First-principles data

| Crystal | Case | Method | Remark | Result |
|---|---|---|---|---|
| breakdown of AlH(CH₃)₂F already adsorbed on Al/Ir-terminated IrAl(110) into AlH(CH₃)F* and CH₃* | - | harmonic transition-state theory on r2SCAN+rVV10//rev-vdW-DF2 | the same calculation in rev-vdW-DF2 missed its lab check on barriers; a bond is so stretched that an adsorbate may be little more than its pieces | log10(k_1/s⁻¹), forward step, T = 200 °C 11.8; log10(k_1/s⁻¹), forward step, T = 300 °C 12.1; log10(k_1/s⁻¹), forward step, T = 400 °C 12.3; log10 of the reverse rate constant in s⁻¹ at 300 °C, per site at unit coverages 8.3 |
| Si₂H₆* dissociation into SiH₃SiH₂* and H* on the Si-terminated (112) surface of tetragonal MoSi₂ with 7.3 preadsorbed O atoms per nm² | slab cell with a surface area of 1.24 nm² | harmonic transition-state theory on RPBE//rev-vdW-DF2 | the surface itself rearranges; the layer rearranges into a lower form than its reference; the layer has a lower arrangement that the search missed; counts from the reactant's rearranged layer; may include a further rebuilding of the surface; a lower path may have been missed; the reactant is unbound in this method, so this means little | log10(k_1/s⁻¹), forward step, T = 200 °C 7.7; log10(k_1/s⁻¹), forward step, T = 300 °C 8.5; log10(k_1/s⁻¹), forward step, T = 400 °C 9.1 |
| reaction Rh(acac)(CO)2* → Rh(CH3C(O)CHC(CH2)O)(CO)2* + H* on Rh(111) precovered with 5.1 H per nm² | 1.57 nm² cell, acac: acetylacetonate | harmonic transition-state theory on optB88-vdW//rev-vdW-DF2 | the same calculation in rev-vdW-DF2 missed its lab check on clean surfaces' barriers; may be too fast, as any rise to the separated fragments isn't counted | log10(k_1/s⁻¹), forward step, T = 200 °C 8.6; log10(k_1/s⁻¹), forward step, T = 300 °C 9.2; log10(k_1/s⁻¹), forward step, T = 400 °C 9.7; log10 of the reactive sticking coefficient at 300 °C, neglecting site blocking by the layer 0.0 |
| reaction Al(Me-amd)(CH3)* → Al(Me-amd)* + CH3* on Ru(0001) | Me-amd: N,N'-dimethylacetamidinate | harmonic transition-state theory on r2SCAN+rVV10//rev-vdW-DF2 | the same calculation in rev-vdW-DF2 missed its lab check on barriers; no saddle, as the path falls straight to the products | log10(k_1/s⁻¹), forward step, T = 200 °C 9.9; log10(k_1/s⁻¹), forward step, T = 300 °C 10.8; log10(k_1/s⁻¹), forward step, T = 400 °C 11.3; log10 of the reverse rate constant in s⁻¹ at 300 °C, per site at unit coverages 11.8 |
| the reaction SiH2F* → SiHF* + H* on Si-terminated NiSi2(111) | - | harmonic transition-state theory on RPBE//rev-vdW-DF2 | - | log10(k_1/s⁻¹), forward step, T = 200 °C 4.8; log10(k_1/s⁻¹), forward step, T = 300 °C 6.1; log10(k_1/s⁻¹), forward step, T = 400 °C 7.0; log10 of the reverse rate constant in s⁻¹ at 300 °C, per site at unit coverages 6.9 |
| the reaction TiI4* → TiI3* + I* on Si-terminated C54-TiSi2(111) precovered with 8.8 Si per nm² | 1.36 nm² cell | harmonic transition-state theory on rev-vdW-DF2 | this method missed its lab check on clean surfaces' barriers; may be too fast, as any rise to the separated fragments isn't counted | log10(k_1/s⁻¹), forward step, T = 200 °C 10.4; log10(k_1/s⁻¹), forward step, T = 300 °C 10.7; log10(k_1/s⁻¹), forward step, T = 400 °C 10.9; base-10 logarithm of the reactive sticking coefficient at 300 °C 0.0 |
| elementary step COH* + * → CO* + H* on CoSi₂(111) with Si termination | - | harmonic transition-state theory on rev-vdW-DF2 | this method missed its lab check on barriers | log10(k_1/s⁻¹), forward step, T = 200 °C 8.9; log10(k_1/s⁻¹), forward step, T = 300 °C 9.6; log10(k_1/s⁻¹), forward step, T = 400 °C 10.1; log10 of the reverse rate constant in s⁻¹ at 300 °C, per site at unit coverages -3.8 |
| splitting of surface-bound C₂H₆ into 2 surface-bound CH₃ fragments on aluminum-terminated Al₃Ta(110) | - | harmonic transition-state theory on optB88-vdW//rev-vdW-DF2 | the same calculation in rev-vdW-DF2 missed its lab check on barriers | log10(k_1/s⁻¹), forward step, T = 200 °C -14.8; log10(k_1/s⁻¹), forward step, T = 300 °C -10.2; log10(k_1/s⁻¹), forward step, T = 400 °C -6.9; log10 of the reverse rate constant in s⁻¹ at 300 °C, per site at unit coverages -10.7; base-10 logarithm of the reactive sticking coefficient at 300 °C -21.9 |
| reaction Ni(dmap)* + H* → Ni* + Hdmap* on Ni/Si-terminated NiSi(111) | Hdmap: 1-dimethylamino-2-propanol, dmap: 1-dimethylamino-2-propoxide | harmonic transition-state theory on rev-vdW-DF2 | this method missed its lab check on barriers; the saddle is only one stage's, and another may be higher; a much lower path may exist; DFT didn't follow the whole path | 200 °C forward rate constant per site at unit coverages, log10(k/s⁻¹) -11.9; 300 °C forward rate constant per site at unit coverages, log10(k/s⁻¹) -7.4; 400 °C forward rate constant per site at unit coverages, log10(k/s⁻¹) -4.3; log10 of the reverse rate constant in s⁻¹ at 300 °C, per site at unit coverages 7.7 |
| the reaction Zn(C2H5)* + WCl5* → Zn(C2H5)Cl* + WCl4* on W(110) | - | harmonic transition-state theory on rev-vdW-DF2 | this method missed its lab check on barriers; close to its periodic image, so may depend on the cell's size; only an estimate, as no saddle converged; a reactant or product has no intact minimum | 200 °C forward rate constant per site at unit coverages, log10(k/s⁻¹) 4.5; 300 °C forward rate constant per site at unit coverages, log10(k/s⁻¹) 5.8; 400 °C forward rate constant per site at unit coverages, log10(k/s⁻¹) 6.8 |
| Langmuir–Hinshelwood reaction between C₆H₆* and O* giving cyclo[CCHCHCHCHCH]* and OH* on Mo(111) | - | harmonic transition-state theory on optB88-vdW//rev-vdW-DF2 | the same calculation in rev-vdW-DF2 missed its lab check on barriers | 200 °C forward rate constant per site at unit coverages, log10(k/s⁻¹) 0.5; 300 °C forward rate constant per site at unit coverages, log10(k/s⁻¹) 2.7; 400 °C forward rate constant per site at unit coverages, log10(k/s⁻¹) 4.2; log10 of the reverse rate constant in s⁻¹ at 300 °C, per site at unit coverages 8.8 |
| elementary step N(CH₃)₂* → CH₃NCH₂* + H* at the N/Ti-terminated (100) surface of TiN | - | harmonic transition-state theory on RPBE//rev-vdW-DF2 | the saddle has no imaginary mode on a rigid slab | log10(k_1/s⁻¹), forward step, T = 200 °C 1.1; log10(k_1/s⁻¹), forward step, T = 300 °C 3.1; log10(k_1/s⁻¹), forward step, T = 400 °C 4.4; log10 of the reverse rate constant in s⁻¹ at 300 °C, per site at unit coverages 11.6 |
| the reaction NH2NH* → NH2* + NH* on Cu(111) | - | harmonic transition-state theory on optB88-vdW//rev-vdW-DF2 | the same calculation in rev-vdW-DF2 missed its lab check on barriers | log10(k_1/s⁻¹), forward step, T = 200 °C 4.6; log10(k_1/s⁻¹), forward step, T = 300 °C 6.3; log10(k_1/s⁻¹), forward step, T = 400 °C 7.4; log10 of the reverse rate constant in s⁻¹ at 300 °C, per site at unit coverages -0.3 |
| the reaction CH3C(CH)OH* → CH3C(CH)O* + H* on Ir(211) | - | harmonic transition-state theory on r2SCAN+rVV10//rev-vdW-DF2 | the same calculation in rev-vdW-DF2 missed its lab check on barriers; the barrier may be too low, as DFT didn't follow the whole path | log10(k_1/s⁻¹), forward step, T = 200 °C 9.1; log10(k_1/s⁻¹), forward step, T = 300 °C 9.8; log10(k_1/s⁻¹), forward step, T = 400 °C 10.3; log10 of the reverse rate constant in s⁻¹ at 300 °C, per site at unit coverages 2.7 |
| the reaction Al(N(CH3)2)(CH3)* → Al(N(CH3)2)* + CH3* on Al/Sc-terminated Al3Sc(111) | - | harmonic transition-state theory on rev-vdW-DF2 | this method missed its lab check on barriers | log10(k_1/s⁻¹), forward step, T = 200 °C -0.8; log10(k_1/s⁻¹), forward step, T = 300 °C 1.6; log10(k_1/s⁻¹), forward step, T = 400 °C 3.3; log10 of the reverse rate constant in s⁻¹ at 300 °C, per site at unit coverages 6.5 |
| H₂O* + Cl* → HCl* + OH* on Co(0001) | - | harmonic transition-state theory on optB88-vdW//rev-vdW-DF2 | the same calculation in rev-vdW-DF2 missed its lab check on barriers | 200 °C forward rate constant per site at unit coverages, log10(k/s⁻¹) 1.9; 300 °C forward rate constant per site at unit coverages, log10(k/s⁻¹) 3.9; 400 °C forward rate constant per site at unit coverages, log10(k/s⁻¹) 5.3; log10 of the reverse rate constant in s⁻¹ at 300 °C, per site at unit coverages 12.2 |
| the reaction SiH3SiH2* → SiH3* + SiH2* on Co/Si-terminated CoSi(100) | - | harmonic transition-state theory on RPBE//rev-vdW-DF2 | the saddle has no imaginary mode on a rigid slab | log10(k_1/s⁻¹), forward step, T = 200 °C 8.6; log10(k_1/s⁻¹), forward step, T = 300 °C 9.3; log10(k_1/s⁻¹), forward step, T = 400 °C 9.8; log10 of the reverse rate constant in s⁻¹ at 300 °C, per site at unit coverages 12.5 |
| reaction Al(N(CH3)2)(hfac)* → Al(N(CH3)2)* + hfac* on Al-terminated θ-CuAl2(001) | hfac: hexafluoroacetylacetonate | harmonic transition-state theory on RPBE//rev-vdW-DF2 | the barrier may be too low, as DFT didn't follow the whole path; the barrier may be far too high, as the path may not begin at the reactant's lowest pose | log10(k_1/s⁻¹), forward step, T = 200 °C -1.6; log10(k_1/s⁻¹), forward step, T = 300 °C 1.0; log10(k_1/s⁻¹), forward step, T = 400 °C 2.7 |
| reaction Ni(CH2CHCH)(Cp)* → Ni(Cp)* + CH2CHCH* on Al/Ni-terminated NiAl(110) | - | harmonic transition-state theory on optB88-vdW//rev-vdW-DF2 | the same calculation in rev-vdW-DF2 missed its lab check on barriers | log10(k_1/s⁻¹), forward step, T = 200 °C 12.6; log10(k_1/s⁻¹), forward step, T = 300 °C 12.6; log10(k_1/s⁻¹), forward step, T = 400 °C 12.6; log10 of the reverse rate constant in s⁻¹ at 300 °C, per site at unit coverages 9.6 |
| CHNH* → HCN* + H* on Ru/Si-terminated RuSi(110) with the CsCl structure | - | harmonic transition-state theory on RPBE//rev-vdW-DF2 | - | log10(k_1/s⁻¹), forward step, T = 200 °C -2.6; log10(k_1/s⁻¹), forward step, T = 300 °C 0.1; log10(k_1/s⁻¹), forward step, T = 400 °C 2.0; log10 of the reverse rate constant in s⁻¹ at 300 °C, per site at unit coverages 1.4 |
| decomposition of *CCC to *C2 and *C over γ-TiAl(110) with Al termination | - | harmonic transition-state theory on rev-vdW-DF2 | this method missed its lab check on barriers; the surface itself rearranges; a much lower path may exist | log10(k_1/s⁻¹), forward step, T = 200 °C -3.0; log10(k_1/s⁻¹), forward step, T = 300 °C -0.1; log10(k_1/s⁻¹), forward step, T = 400 °C 1.9; log10 of the reverse rate constant in s⁻¹ at 300 °C, per site at unit coverages 3.4 |
| cyclo[CH(SiH)CHCHCHCH]* -> (Cp)* + SiH* on Si-terminated TaSi₂(101̄2) | - | harmonic transition-state theory on optB88-vdW//rev-vdW-DF2 | the same calculation in rev-vdW-DF2 missed its lab check on barriers | log10(k_1/s⁻¹), forward step, T = 200 °C 7.6; log10(k_1/s⁻¹), forward step, T = 300 °C 8.8; log10(k_1/s⁻¹), forward step, T = 400 °C 9.7; log10 of the reverse rate constant in s⁻¹ at 300 °C, per site at unit coverages 8.3 |
| elementary step cyclo[CH(CH₂CH₃)CH₂CH₂CH₂CH₂]* → cyclo[C(CH₂CH₃)CH₂CH₂CH₂CH₂]* + H* on the Ni(111) surface | - | harmonic transition-state theory on optB88-vdW//rev-vdW-DF2 | the same calculation in rev-vdW-DF2 missed its lab check on barriers | log10(k_1/s⁻¹), forward step, T = 200 °C 2.1; log10(k_1/s⁻¹), forward step, T = 300 °C 3.9; log10(k_1/s⁻¹), forward step, T = 400 °C 5.2; log10 of the reverse rate constant in s⁻¹ at 300 °C, per site at unit coverages 8.5; base-10 logarithm of the reactive sticking coefficient at 300 °C -5.0 |
| the reaction N(CH3)2* + NH3* → HN(CH3)2* + NH2* on Mo/N-terminated β-Mo2N(001) | - | harmonic transition-state theory on rev-vdW-DF2 | this method missed its lab check on barriers; the program warned about an electronic state | 200 °C forward rate constant per site at unit coverages, log10(k/s⁻¹) 11.6; 300 °C forward rate constant per site at unit coverages, log10(k/s⁻¹) 11.7; 400 °C forward rate constant per site at unit coverages, log10(k/s⁻¹) 11.7 |